[HSE] Sn3GeTe8 (P2/m): theoretical band gap = 0.0 eV
[DFT-LDA] monoclinic ordered W0.5Mo0.5O3 (Pm, monoclinic): theoretical band gap = 1.3 eV
[GW (G0W0 from PBE)] HfSiO4 (I-4m2): theoretical band gap = 6.2 eV [expt.: HfSiO4 (amorphous): band gap = 6.0 eV]
[HSE06@PBE] orthorhombic GeSi2N4 (Imma, orthorhombic): theoretical band gap = 3.2 eV
[HSE06@PBE] orthorhombic ordered Al0.25Ga0.75N (Pmm2, orthorhombic): theoretical band gap = 2.4 eV [expt.: Al0.25Ga0.75N (alloy): optical gap = 4.2 eV (film, nanostructure, 10 K, approximate absorption edge, waveguide layer in GaN quantum dot heterostructure, photoluminescence excitation)]
[r²SCAN] orthorhombic aluminium tantalate (Cmc21, orthorhombic): theoretical band gap = 3.7 eV
[GW (G0W0 from PBE)] 4H-carborundum, +2% uniaxial strain along [0001]: theoretical band gap = 2.9 eV [expt.: unstrained SiC (4H, P63mc): band gap = 3.26 eV (below 5 K)]
[HSE03] BiSbTe3, sheet: theoretical band gap = 1.0 eV
[HSE06@PBE] trigonal ordered Cd0.25Zn0.75S0.875Se0.125 (P3m1, trigonal): theoretical band gap = 2.4 eV
[GGA-PBEsol] molybdenum(IV) sulfide, sheet, +1% uniaxial strain along a shortest lattice vector: theoretical band gap = 1.6 eV
[PBEsol0] rhombohedral ordered Cd0.5Zn0.5SnO3 (R3, rhombohedral), R3 order with 23% unlike pairs: theoretical band gap = 2.0 eV
[HSEsol] trigonal PbSiP2 (P3m1, trigonal), +0.8% biaxial strain in the (0001) plane: theoretical band gap = 0.8 eV
[MS2] PtSSe, sheet, -0.8% biaxial strain in its plane: theoretical band gap = 1.8 eV
[GGA-PBE] VTaGe4 (Pmc21), +2% uniaxial strain along [001], other dimensions held: theoretical band gap = 0.0 eV
[HSE06@PBE] monoclinic ZnCdMgO3 (Cm, monoclinic): theoretical band gap = 2.2 eV
[DFT-LDA] tetragonal ordered Ba0.5Ca0.5Hf0.5Zr0.5O3 (I-4, tetragonal), +1% biaxial strain in the (100) plane: theoretical band gap = 3.7 eV
[GGA-PBE] tetragonal TiWO4 (I-4m2, tetragonal), +1.2% shear strain between [100] and [001]: theoretical band gap = 0.0 eV
[GGA-PBE] tetragonal Fe3MnLa4Si4 (P-4m2, tetragonal): theoretical band gap = 0.0 eV
[DFT-LDA] rhombohedral ordered Ge0.5Si2.5N4 (R-3m, rhombohedral): theoretical band gap = 2.3 eV
[DFT-LDA] GeZnSSe (P-6m2): theoretical band gap = 0.0 eV
[PBE0@PBE] orthorhombic germanium oxide (C2221, orthorhombic): theoretical band gap = 6.2 eV [expt.: GeO2 (rutile, P42/mnm): band gap = 4.68 eV]
[HSE06@PBE] trigonal ordered MoSe0.5Te1.5 (P3m1, trigonal), +0.75% biaxial strain in the (0001) plane: theoretical band gap = 0.8 eV
[r²SCAN] orthorhombic FeNi (Pmm2, orthorhombic): theoretical band gap = 0.0 eV
[r²SCAN] h-boron nitride: theoretical band gap = 4.1 eV [expt.: band gap = 6.4 eV (hexagonal, approximate)]